Computed values

Within DFT (r2SCAN), Ga3PAs2 (Imm2) is found to have a harmonic average of the effective mass of holes over crystal directions of 0.158 m0.
RbCuTiN2 (P-4m2) was studied in DFT (LDA), where its calculated E_g^dir equals 1.170 eV.
Within DFT (r2SCAN), C2 N3 Nb2 Ti3 (Imm2) (-1.5% biaxial strain in the (001) plane) is found to have a longest C bond length in the first coordination shell of 2.178 Å and an out-of-plane strain normal to (001) of 1.126 %.
Within DFT (PBE), Ca1 O6 Pb1 Ti2 (I-42m) (remark: doubtful) is found to have an electron effective mass of 0.84 m0.